[HSE06] hexagonal CaZnSn [P6_3mc, #186], (10-10)-oriented surface, 16.0 Å film: density of electronic states g(E) within roughly 0.2 eV on either side of the Fermi level = 0.267 states/eV per atom
[r2SCAN] rhombohedral WCo [R-3m, #166], (10-10)-oriented surface, 6.2 Å film: density of electronic states g(E) within roughly 0.2 eV on either side of the Fermi level = 0.915 states/eV per atom, spin polarization near EF = -17.30 %, max. atomic spin moment ms = 1.937 μ_B
[LDA] hexagonal Zr2Co3Al [P6_3/mmc, #194], (10-10)-oriented surface, 8.7 Å film: density of electronic states g(E) within roughly 0.2 eV on either side of the Fermi level = 1.113 states/eV per atom
[r2SCAN] Ru5Rh, (100) surface slab, about 12 Å thick ({10-11} on the underlying hexagonal axes), with Ag for the outermost Ru: density of electronic states g(E) within roughly 0.2 eV on either side of the Fermi level = 1.018 states/eV per atom
[BEEF-vdW] monoclinic Fe4Pt3Pd2 [C2/m, #12], (100)-oriented surface, 8.0 Å film: density of electronic states g(E) within roughly 0.2 eV on either side of the Fermi level = 0.993 states/eV per atom, max. atomic spin moment ms = 3.232 μ_B
[HSE06] cubic TiTaMoRh [F-43m, #216]: density of electronic states g(E) within roughly 0.2 eV on either side of the Fermi level = 0.262 states/eV per atom, mean Fermi speed = 4.871 10⁵ m/s
[rMS-RPBEl] cobalt diselenide (CoSe2), (100) surface slab, about 9 Å thick, with Te for the outermost Se: density of electronic states g(E) within roughly 0.2 eV on either side of the Fermi level = 0.589 states/eV per atom
[MGGAC] CaRuCuSi2, (100) film, about 8 Å thick: density of electronic states g(E) within roughly 0.2 eV on either side of the Fermi level = 0.555 states/eV per atom
[HSE06] tetragonal CaMgIn [P4/nmm, #129], (100)-oriented surface, 4.4 Å film: density of electronic states g(E) within roughly 0.2 eV on either side of the Fermi level = 0.606 states/eV per atom
[r²SCAN+rVV10] hexagonal TiPdGe [P6_3mc, #186]: density of electronic states g(E) within roughly 0.2 eV on either side of the Fermi level = 0.364 states/eV per atom
[r2SCAN] hcp Ru [P63/mmc], (10-11) surface, 8.2 Å film: density of electronic states g(E) within roughly 0.2 eV on either side of the Fermi level = 1.090 states/eV per atom
[r2SCAN] tetragonal HfRuPtSi2 [I-4m2, #119], (100)-oriented surface, 3.9 Å film (remark: doubtful): density of electronic states g(E) within roughly 0.2 eV on either side of the Fermi level = 0.360 states/eV per atom
[r2SCAN] Hf2CoNi6, (001) surface slab, about 12 Å thick (on the ordered crystal's own axes), with Pt for the outermost Ni: density of electronic states g(E) within roughly 0.2 eV on either side of the Fermi level = 0.781 states/eV per atom, spin polarization near EF = -29.53 %, max. atomic spin moment ms = 1.520 μ_B
[LDA] orthorhombic Ti2AgAl3 [Cmmm, #65], (010)-oriented surface, 12.4 Å film: density of electronic states g(E) within roughly 0.2 eV on either side of the Fermi level = 0.764 states/eV per atom
[r2SCAN] tetragonal Sc2MnGe2 [P4/mbm, #127], (100)-oriented surface, 13.0 Å film (remark: not the ground state): density of electronic states g(E) within roughly 0.2 eV on either side of the Fermi level = 0.511 states/eV per atom, spin polarization near EF = 1.48 %, max. atomic spin moment ms = 4.207 μ_B
[HSE06] tetragonal RhPt [P4/nmm, #129], (100)-oriented surface, 10.9 Å film: density of electronic states g(E) within roughly 0.2 eV on either side of the Fermi level = 0.963 states/eV per atom
[TASK] ZnSn2Bi [R3m], (11-20) surface, 4.4 Å film (remark: doubtful): density of electronic states g(E) within roughly 0.2 eV on either side of the Fermi level = 0.147 states/eV per atom
[LDA+SOC] tetragonal CaGa3Al [I4mm, #107], (100)-oriented surface, 6.5 Å film: density of electronic states g(E) within roughly 0.2 eV on either side of the Fermi level = 0.523 states/eV per atom
[HSE06] trigonal PdPtSb2 [P-3m1, #164], (10-10)-oriented surface, 3.6 Å film: density of electronic states g(E) within roughly 0.2 eV on either side of the Fermi level = 0.624 states/eV per atom
[PBEsol] hcp cobalt metal [P6_3/mmc, #194], (0001)-oriented surface, 9.9 Å film: density of electronic states g(E) within roughly 0.2 eV on either side of the Fermi level = 0.952 states/eV per atom, spin polarization near EF = -66.89 %, max. atomic spin moment ms = 1.663 μ_B, spin-orbit-induced magnetic anisotropy energy (positive for an easy axis) = 0.074 meV atom⁻¹, magnetocrystalline anisotropy energy per unit film area (positive for an easy axis) = 1.131 mJ/m², local orbital moment on the most magnetic species = 0.073 μ_B
[LDA] CoGaGe, (110) surface slab, about 10 Å thick (on the ordered crystal's own axes), with Mn for the outermost Co: density of electronic states g(E) within roughly 0.2 eV on either side of the Fermi level = 0.635 states/eV per atom, spin polarization near EF = -1.26 %, max. atomic spin moment ms = 2.840 μ_B
[PBEsol] Ta2Rh3 [Fdd2], (010) surface, 6.6 Å film: density of electronic states g(E) within roughly 0.2 eV on either side of the Fermi level = 1.010 states/eV per atom
[EV93] orthorhombic PtAu [Cmmm, #65]: density of electronic states g(E) within roughly 0.2 eV on either side of the Fermi level = 0.561 states/eV per atom, mean Fermi speed = 6.992 10⁵ m/s
[r²SCAN-L] MoPt3Cu2 [P4/mmm]: density of electronic states g(E) within roughly 0.2 eV on either side of the Fermi level = 0.616 states/eV per atom
[LDA] tetragonal Ti5Rh4Pt [P4/mmm, #123], (110)-oriented surface, 4.1 Å film: density of electronic states g(E) within roughly 0.2 eV on either side of the Fermi level = 1.092 states/eV per atom
[HISS] rhombohedral IrRh2NiAl4 [R-3m, #166]: density of electronic states g(E) within roughly 0.2 eV on either side of the Fermi level = 0.441 states/eV per atom
[PBEsol] monoclinic Ta2PtPd4 [C2/m, #12], (100)-oriented surface, 8.9 Å film: density of electronic states g(E) within roughly 0.2 eV on either side of the Fermi level = 0.646 states/eV per atom
[mBEEF] tetragonal Ir2Ni [I4/mmm, #139], (001)-oriented surface, 10.8 Å film: density of electronic states g(E) within roughly 0.2 eV on either side of the Fermi level = 1.415 states/eV per atom
[WC] tetragonal BaAg2In2 [P4/nmm, #129], (100)-oriented surface, 9.5 Å film: density of electronic states g(E) within roughly 0.2 eV on either side of the Fermi level = 0.733 states/eV per atom
[HSE06] tetragonal ScNiC2 [P4/nmm, #129], (100)-oriented surface, 8.3 Å film: density of electronic states g(E) within roughly 0.2 eV on either side of the Fermi level = 0.277 states/eV per atom
[r2SCAN] monoclinic Pt2Ag5 [C2/m, #12], (001)-oriented surface, 12.4 Å film: density of electronic states g(E) within roughly 0.2 eV on either side of the Fermi level = 0.340 states/eV per atom
[PBEsol] trigonal CoNi4Cu3 [P3m1, #156], (11-20)-oriented surface, 6.2 Å film: density of electronic states g(E) within roughly 0.2 eV on either side of the Fermi level = 1.239 states/eV per atom, spin polarization near EF = -70.68 %, max. atomic spin moment ms = 1.883 μ_B